First-principles data

Task: estimate the HSE result for the (110) surface plane of monoclinic In1 Na1 O8 W2 (P2/c) (terminated by a half-occupied layer of O over a half-occupied layer of O, WO, In, a half-occupied layer of O and 2 O, from the bulk band edges).
Answer: valence band maximum below the vacuum level 8.98 eV

Q: What does HSE give for the (100) surface plane of monoclinic Ag2 Ge1 Hg1 S2 Te2 (C2) (terminated by Ag over Te, from the bulk band edges)?
A: The valence band maximum below the vacuum level is 5.21 eV.

Task: estimate the HSE result for the (02-21) surface of Ba3CaPdO6 (R-3c) (ending in O over BaCa, from the bulk band edges).
Answer: valence band maximum below the vacuum level 5.15 eV

Q: What does HSE give for the (010) surface plane of monoclinic La1 Mo1 O4 (C2/c) (terminated by 2 O over La, from the bulk band edges)?
A: The valence band maximum below the vacuum level is 5.20 eV.

Q: What does HSE give for the (131) surface of Mg5CoO6 (C2/m) (ending in Mg5CoO6 over Mg5CoO6, from the bulk band edges)?
A: The valence band maximum below the vacuum level is 5.12 eV.

Q: What does r²SCAN+rVV10 give for the (001) surface plane of tetragonal Cd1 Mg2 Se4 Zn1 (I-42m) (terminated by a half-occupied layer of Mg over 2 Se, from the bulk band edges)?
A: The valence band maximum below the vacuum level is 7.39 eV.

Task: estimate the r²SCAN+rVV10 result for the (30-1) surface of CdZnTe2 (Cm) (ending in CdTe (out of CdZnTe2) over CdZnTe2, from the bulk band edges).
Answer: valence band maximum below the vacuum level 5.39 eV

Q: What does HSE give for the (100) surface of HfW2O8 (P213) (ending in 2 O over O and W, from the bulk band edges)?
A: The valence band maximum below the vacuum level is 10.17 eV.